First-principles data

We ran DFT-PBEsol on ScInAlN3 [P3m1] and found that its θD from the mean sound velocity is 699.5 K.
When NaRhSe2 [R-3m] is calculated with DFT-PBEsol, the θD from the mean sound velocity is 266.4 K.
When PbB2SnO6 [R-3] is calculated with DFT-HSE06, the θD from the mean sound velocity is 418.6 K.
We ran DFT-PBEsol on Ni5Al3 [Cmmm] and found that its θD from the mean sound velocity is 515.2 K.
We ran PET-OMAD-S (machine-learned potential) on ordered AlP0.25As0.25Sb0.5 [Amm2] and found that its θD from the mean sound velocity is 331.9 K.
We ran DFT-HSE06 on VNi [P4/mmm] and found that its θD from the mean sound velocity is 513.4 K.
We ran DFT (LDA) on Pb2TeCl2 [P-3m1] and found that its θD from the mean sound velocity is 161.4 K.
When PbCdSn2S4 [C2/m] is calculated with DFT-PBEsol, the θD from the mean sound velocity is 237.7 K.
We ran HSEsol on Ti2ZnGa [P4/mmm] and found that its θD from the mean sound velocity is 397.8 K.
When VCoGa2 [P4/mmm] is calculated with DFT-HSE06, the θD from the mean sound velocity is 478.1 K.
When RbTlSn2Cl6 [R3] is calculated with DFT-HSE06, the θD from the mean sound velocity is 80.62 K.
We ran DFT-PBEsol on CdZn6Te7 [R3m] and found that its θD from the mean sound velocity is 212.4 K.
We ran DFT-PBEsol on HfNbC2 [P4/mmm] and found that its θD from the mean sound velocity is 643.3 K.
When In2GaSb3 [Cmc21] is calculated with DFT-PBEsol, the θD from the mean sound velocity is 207.7 K.
We ran DFT-PBEsol on CdTl2SiSe4 [I-42m] and found that its θD from the mean sound velocity is 148.9 K.
We ran DFT-PBEsol on Ca2ZnO3 [Cmc21] and found that its θD from the mean sound velocity is 402.5 K.
When LaPd2Sb [R-3m] is calculated with DFT-PBEsol, the θD from the mean sound velocity is 215.5 K.
When CoBiS [Pmn21] is calculated with DFT (LDA), the θD from the mean sound velocity is 336.6 K.
We ran GAM on Rb3HCl2 [P-3m1] and found that its θD from the mean sound velocity is 176.5 K.
We ran DFT-PBEsol on Cu2GeS3 [Imm2] and found that its θD from the mean sound velocity is 351.9 K. When Cu2GeS3 (Cc) is measured, the Debye temperature is 254 K (300 K).
When AuCoP [F-43m] is calculated with DFT-PBEsol, the θD from the mean sound velocity is 242.0 K.
We ran DFT-PBEsol on CsAuS [Cmcm] and found that its θD from the mean sound velocity is 105.2 K.
We ran DFT-PBEsol on ScLaCuGa [F-43m] and found that its θD from the mean sound velocity is 210.8 K.
When Ta2MnFeRu4 [I4/mmm] is calculated with PET-OMat-S (machine-learned potential), the θD from the mean sound velocity is 382.4 K.
We ran DFT-HSE06 on HfAlC2 [P4/mmm] and found that its θD from the mean sound velocity is 515.2 K.
We ran DFT-PBEsol on Cd2Zn [C2/m] and found that its θD from the mean sound velocity is 145.5 K.
When Nb2Ru [I4/mmm] is calculated with DFT-r2SCAN, the θD from the mean sound velocity is 344.4 K.
When Mg2PtO4 [Pbam] is calculated with DFT-PBEsol, the θD from the mean sound velocity is 495.5 K.
When In6N2P2SbAs [P1] is calculated with PET-MAD-S 1.6 (machine-learned potential), the θD from the mean sound velocity is 274.3 K.
When SnHfSi2O7 [C2] is calculated with DFT-PBEsol, the θD from the mean sound velocity is 477.7 K.
We ran DFT-PBEsol on Ti5Cr [P-1] and found that its θD from the mean sound velocity is 381.6 K.
When TaCu2Al [P4/mmm] is calculated with DFT-PBEsol, the θD from the mean sound velocity is 367.2 K.